Calculated properties

RaAl(BO3)F2 (space group P-62c) | r2SCAN | κ<sub>L</sub> along the highest-κ direction at 300 K (r2SCAN, BTE) 3.51 W/(m·K)
orthorhombic barium yttrium oxide (space group Pnma) | r2SCAN | dS/dΩ of the strongest Raman line with ω > 50 cm⁻¹ 26.4 10⁻⁹ per cm and steradian | differential Raman cross-section per unit volume summed over all non-LO lines above 50 cm⁻¹ 210.6 10⁻⁹ per cm and steradian | area of the most intense Raman band as a percentage of the total spectral area 13 % | maximum phonon frequency ω<sub>max</sub> at the Gamma point (no NAC) 573 cm-1
tetragonal copper magnesium tin selenide (space group I-4) | HSE06 | theoretical E<sub>g</sub>^dir 0.97 eV
Na3Ca2Cl7 (space group Cmc21) | HSE06 | theoretical E<sub>g</sub>^dir 6.62 eV
tetragonal TlPr<sub>4</sub>Te<sub>3</sub> (space group I4/mmm) | r2SCAN+rVV10, from the optical spectrum | intraband plasma energy ħω_p 3.00 eV
monoclinic BiIrO<sub>4</sub>(110) slab (space group C2/c) | r2SCAN | surface energy per unit area 1.06 J m⁻²
tetragonal MgAu<sub>2</sub>O<sub>4</sub> (space group I4<sub>1</sub>/amd), temperature: 300, mass of: Au, mass: 63.5 | Boltzmann equation in the hybrid HSE06, with Au's mass set to 63.5 | average lattice thermal conductivity at 300 K from the Boltzmann transport equation (HSE06, mass of one element changed) 30.40 W/(m·K) | lattice thermal conductivity along the most conductive direction at 300 K from the Boltzmann transport equation (HSE06, atomic mass of one element changed) 42.70 W/(m·K) | lattice thermal conductivity along the least conductive direction at 300 K (BTE, HSE06, atomic mass of one element changed) 5.81 W/(m·K) | HSE06 BTE anisotropy factor of κ<sub>lat</sub> (max/min over directions) at T = 300 K with the mass of one atomic species changed 7.34 | HSE06-BTE mean phonon thermal conductivity κ<sub>ph</sub> at 300 K with no isotope disorder and the mass of one element substituted 30.56 W/(m·K) | phonon ⟨Γ/ω⟩ at 300 K (HSE06, BTE, modified mass for one element) 0.96 %
rhombohedral Hf<sub>2</sub>In<sub>4</sub>C<sub>5</sub>(0001) slab (space group R-3m) | r2SCAN | work function Φ 2.62 eV
hexagonal ZrMoN<sub>2</sub> (space group P6<sub>3</sub>/mmc) | r2SCAN | net spin moment 0.00 μB per atom
monoclinic CaHoV<sub>2</sub>O<sub>6</sub> (space group P2<sub>1</sub>) | r2SCAN+U | volume per atom 10.9 Å3/atom
orthorhombic Nb<sub>3</sub>GaC (space group Cmcm) | linear response in r2SCAN | electron-phonon coupling strength 0.51
trigonal CaBeO<sub>2</sub> (space group P3<sub>1</sub>21) | Boltzmann equation in the hybrid HSE06 | κ<sub>C</sub>/(κ<sub>P</sub> + κ<sub>C</sub>) at 300 K (phonon BTE, HSE06) 5.00 % | ratio of maximum to minimum directional lattice thermal conductivity at 300 K from the Boltzmann transport equation with HSE06 1.19 | lattice thermal conductivity along the least conductive direction at 300 K (BTE, HSE06) 8.55 W/(m·K) | mean relative phonon linewidth at 300 K (BTE, HSE06) 1.70 % | directionally averaged HSE06 κ<sub>L</sub> at 300 K 9.1 W/(m·K)
orthorhombic Th<sub>2</sub>Au<sub>3</sub>Al<sub>4</sub>Si<sub>2</sub> (space group Cmmm) | r2SCAN | volume per atom 19.7 Å3/atom
orthorhombic lanthanum chromite (space group Pnma) | r2SCAN | density 6.76 g/cm³ | energy relative to competing phases -128 meV atom⁻¹ | cohesive energy (E<sub>coh</sub>) 6.37 eV/atom [measured: density 6.7 g/cm³]
tetragonal Li<sub>2</sub>BeSiS<sub>4</sub> (space group I-4) | r2SCAN+rVV10 with independent particles and HSE06's gap, at 589 nm | optical birefringence at λ = 589 nm (provided ħω is below the direct bandgap) 0.011 | n at 589 nm (for ħω < direct E<sub>g</sub>) 2.19
orthorhombic CsNdMnS<sub>3</sub>(041) slab (space group Cmcm) | r2SCAN+rVV10 | surface energy per unit area 0.53 J m⁻²
hexagonal Sc<sub>3</sub>Sn (space group P6<sub>3</sub>/mmc) | r2SCAN | volume per atom 22.8 Å3/atom
orthorhombic CuGeAsS (space group Pmn2<sub>1</sub>) | a fit to the RPA's screening (on r2SCAN's bands) | range-separation parameter of the model dielectric function 1.24 Å⁻¹
tetragonal Y<sub>2</sub>ReO<sub>5</sub> (space group P4/n) | r2SCAN | K<sub>0</sub> 148 GPa
monoclinic lead selenate(021) slab | r2SCAN | surface energy per unit area 0.32 J m⁻²
chalcopyrite magnesium germanium arsenide | r2SCAN | shear modulus μ 29 GPa | Young's modulus 76 GPa
monoclinic Ba<sub>2</sub>P<sub>7</sub>Br (space group P2<sub>1</sub>/m) | r2SCAN+rVV10 | shear modulus μ 19 GPa | Young's modulus 49 GPa
triclinic ordered Hf<sub>0.25</sub>Ti<sub>0.75</sub>O<sub>2</sub> (space group P-1) | HSE06 | theoretical electronic band gap 4.06 eV
hexagonal NbMoTe<sub>4</sub> (space group P-6m2), gap: HSE06, wavelength: 365, period: 100, width: 30, height: 150 | r2SCAN, with independent particles | n (film, λ = 365 nm) 3.73 | film extinction coefficient at 365 nm 1.89
Mn8Sn5 (space group Pnma) | r2SCAN (remark: the magnetic order is undecided) | maximum atomic magnetic moment μ<sub>max</sub> 3.98 μ_B | magnetisation μ<sub>0M</sub> 0.01 T | spin polarization ratio at the Fermi energy (absolute value) 18 % | energy of the lowest non-ferromagnetic order relative to the ferromagnetic state -7 meV per magnetic atom
I-copper tungsten selenide | a photodiode's simulation (drift-diffusion, with HSE06's gap and carriers and r2SCAN+rVV10's spectrum) (remark: for evenly absorbed light, since the calculation absorbs none) | bandwidth (BW) as a photodiode 13.61 GHz | saturation current density J<sub>sat</sub> 4279.9 A/cm²
monoclinic TlAg(SeO<sub>4</sub>)<sub>2</sub> (space group C2/m) | HSE06 (remark: without LO-TO splitting) | top zone-centre optical mode 974 cm-1
Sc2SnO2 (space group I4/mmm) | r2SCAN+rVV10, for the best-conducting or the mean polarisation (remark: above a zero of ε1 at 2.49 eV that is too damped to count) | energy of the lowest-lying plasmon mode for the most conducting or the mean polarization 13.24 eV
orthorhombic YBiTe (space group Pnma) | HSE06 | theoretical electronic band gap 0.54 eV
tetragonal potassium ozonide (space group I4/mcm) | r2SCAN, with HSE06's ε∞ | static k value 4.7
monoclinic AgGaOS (space group P2<sub>1</sub>/c) | HSE06 | theoretical electronic band gap 1.81 eV
cubic Th<sub>4</sub>Rh<sub>12</sub>Ga (space group Im-3m) | r2SCAN | density 12.53 g/cm³ | energy relative to competing phases -9 meV atom⁻¹ | cohesive energy (E<sub>coh</sub>) 6.16 eV/atom | total DOS at the Fermi energy 1.02 per eV per atom